DFT results

When WGeSi in I4mm (+1.12% shear strain between [100] and [001]) is calculated with CHGNet 0.3.0 (machine-learned potential), the strain-induced change in total energy is 0.157 meV atom⁻¹ and the shear stress is 0.411 GPa.